Simulation summary

## gaseous TiCl(NMe2), name: chloro(dimethylamido)titanium
PBE0-D3(BJ)//ωB97X-D3(BJ) results
remark: not checked against measurements; a ground state's spin is unsure
adiabatic electron affinity: 0.57 eV
anion vertical detachment energy: 0.64 eV

## gaseous BCl2(NSi2H6), name: dichloro(disilylamino)borane
CCSD(T)//ωB97X-D3(BJ) results
remark: not checked against measurements; the ion is at best metastable
adiabatic electron affinity: 0.02 eV
anion vertical detachment energy: 1.76 eV

## gaseous SbCl2, name: antimony dichloride
r2SCAN-D4//ωB97X-D3(BJ) results
remark: not checked against measurements; a ground state's spin is unsure
adiabatic electron affinity: 1.73 eV
anion vertical detachment energy: 1.82 eV

## gaseous AlCl2(Me-amd), name: dichloro(N,N'-dimethylacetamidinato)aluminium
ωB97M-V//ωB97X-D3(BJ) results
remark: not checked against measurements; the ion is at best metastable; a dipole-bound anion wouldn't show in this basis
adiabatic electron affinity: -0.11 eV

## gaseous SnH2Et2, name: diethyldihydridotin
PBE0-D3(BJ)//ωB97X-D3(BJ) results
remark: not checked against measurements; the ion is at best metastable
adiabatic electron affinity: -0.58 eV
anion vertical detachment energy: 0.91 eV

## gaseous SnH3Et, name: ethyltrihydridotin
B2GP-PLYP-D3(BJ)//ωB97X-D3(BJ) results
remark: not checked against measurements; the ion is at best metastable
adiabatic electron affinity: -0.66 eV
anion vertical detachment energy: 0.84 eV

## gaseous TiMeF2, name: difluoro(methyl)titanium
CCSD(T)//ωB97X-D3(BJ) results
remark: not checked against measurements; a ground state's spin is unsure
adiabatic electron affinity: 0.80 eV
anion vertical detachment energy: 1.14 eV

## gaseous SbH2(vinyl), name: dihydrido(vinyl)antimony
B2GP-PLYP-D3(BJ)//ωB97X-D3(BJ) results
remark: not checked against measurements; the ion is at best metastable
adiabatic electron affinity: -0.57 eV
anion vertical detachment energy: 0.50 eV

## gaseous Hf(OMe)3(NCMe), name: (acetonitrile)trimethoxohafnium
ωB97M-V//ωB97X-D3(BJ) results
remark: not checked against measurements
adiabatic electron affinity: 0.58 eV

## gaseous BF3, name: boron trifluoride
PBE0-D3(BJ)//ωB97X-D3(BJ) results
remark: not checked against measurements; the ion is at best metastable
adiabatic electron affinity: -0.44 eV
anion vertical detachment energy: 1.08 eV

## gaseous acnac, name: the neutral radical of the 4-methylamino-3-penten-2-onato ligand
ωB97M-V//ωB97X-D3(BJ) results
adiabatic electron affinity: 2.27 eV

## gaseous YEt2, name: diethylyttrium
ωB97M-V//ωB97X-D3(BJ) results
remark: not checked against measurements
adiabatic electron affinity (the anion is rearranged): 0.81 eV

## gaseous HfCl(NH3), name: amminechlorohafnium
ωB97M-V//ωB97X-D3(BJ) results
remark: not checked against measurements; a ground state's spin is unsure; more diffuse functions might bind the anion more
adiabatic electron affinity: 0.10 eV
anion vertical detachment energy: 0.09 eV

## gaseous SeCl2, name: selenium dichloride
CCSD(T)//ωB97X-D3(BJ) results
adiabatic electron affinity: 2.37 eV

## gaseous HfCp2Me2, name: bis(cyclopentadienyl)dimethylhafnium
PBE0-D3(BJ)//ωB97X-D3(BJ) results
remark: not checked against measurements; more diffuse functions might bind the anion more; the ion is at best metastable
adiabatic electron affinity: -0.06 eV
anion vertical detachment energy: 0.21 eV

## gaseous [AlMe2Cl]2, name: chlorodimethylaluminium dimer
B2GP-PLYP-D3(BJ)//ωB97X-D3(BJ) results
remark: not checked against measurements
adiabatic electron affinity (the anion is rearranged): 0.50 eV
anion vertical detachment energy (the anion is rearranged): 3.29 eV